orthorhombic ordered SrMn2Si1.5Ge0.5 [Amm2] was studied in HSEsol, where its net moment equals 1.39 μB/atom.
Within WC, MnNi7 [Cmmm] is found to have a net moment of 0.86 μB/atom.
monoclinic bismuth vanadium selenide BiVSe4 [C2/m] was studied in LDA, where its net moment equals 0.07 μB/atom.
Within rev-vdW-DF2, trigonal ordered Hf0.5Ti0.5Br3 [P-31m] (remark: doubtful: the k-mesh, or the interpolation on it, may be too coarse) is found to have a net moment of 0.07 μB/atom.
Within r2SCAN, Ti2Nb3CrN6 [P3m1] is found to have a net moment of 0.21 μB/atom.
tetragonal FeCu4Ni4 intermetallic [I4/mmm] was studied in r2SCAN, where its net moment equals 0.58 μB/atom.
Within PBEsol, monoclinic Co3PtAl2 intermetallic [Cm] is found to have a net moment of 0.38 μB/atom.
UNi2B2C [I4/mmm] (+2.25% uniaxial strain along [110]) was studied in PBEsol+SOC, where its net moment equals 0.00 μB/atom.
MnCu4Hg5 [P4/mmm] was studied in PBEsol, where its net moment equals 0.37 μB/atom.
SrPdFeAs2 [F222] (+0.8% uniaxial strain along [001]) was studied in r2SCAN, where its net moment equals 0.00 μB/atom.
Within LDA, Heusler Co2MnGa is found to have a net moment of 1.02 μB/atom. When Co2MnGa (Fm-3m) is measured, the saturation moment per atom is 1.01 μB (L21, spontaneous magnetisation at 4.2 or 5 K).
Within MS-PBEl, CrAg5 [Cmmm] is found to have a net moment of 0.74 μB/atom.